## ordered Mg₀.₇₅Cd₀.₂₅S (space group P-4m2), neutral point defect Vac_Cd
r2SCAN+rVV10 results
vacancy-induced Δμ_tot: 0.00 Bohr magnetons

## Sc2TeO6 (space group P321), neutral Sc vacancy
r2SCAN meta-GGA results
vacancy-induced Δμ_tot: 1 Bohr magnetons

## TmHfN₂ (space group P4/mmm), neutral point defect Vac_N
r2SCAN meta-GGA results
remark: 4f moments left out
vacancy-induced Δμ_tot: 0.00 Bohr magnetons

## Hf₄AlC₂N (space group P6₃mc), neutral point defect Vac_N
r2SCAN meta-GGA results
vacancy-induced Δμ_tot: 0.00 Bohr magnetons

## NaAsS₂ (space group P2₁/c), neutral point defect Vac_S
r2SCAN meta-GGA results
vacancy-induced Δμ_tot: 0.00 Bohr magnetons

## double perovskite Y₂NiRuO₆, neutral point defect Vac_O
r2SCAN meta-GGA results
vacancy-induced Δμ_tot: 0.00 Bohr magnetons

## BaSi2O5 (space group C2/c), neutral O vacancy
r2SCAN meta-GGA results
vacancy-induced Δμ_tot: 0.00 Bohr magnetons

## Ba₃(BO₃)As (space group P6₃/mmc), neutral point defect Vac_B
r2SCAN meta-GGA results
vacancy-induced Δμ_tot: 2.99 Bohr magnetons